- beta-silicon nitride, H_N, N site at 2c on the 3-fold axis, defect charge -2, H off-site, resembling an interstitial adjacent to a vacancy: DFT-HSE06 (remark: rough, as an atom is too loosely held to be harmonic) H–Si stretching force constant for the nearest Si among the neighbors of H and of its initial site 7.0 eV/Å², H–Si stretching force constant for the 2nd nearest Si atom among the neighbors of H and of its initial site 1.5 eV/Å², H–N stretching force constant for the nearest N among the neighbors of H and of its initial site 3.7 eV/Å², H–N stretching force constant for the 2nd nearest N atom among the neighbors of H and of its initial site 3.4 eV/Å², H–N bond-stretching force constant (3rd closest N atom among the neighbours of H and of its original site) 1.6 eV/Å², H–Si bond-stretching force constant (3rd closest Si atom among the neighbours of H and of its original site) 1.8 eV/Å²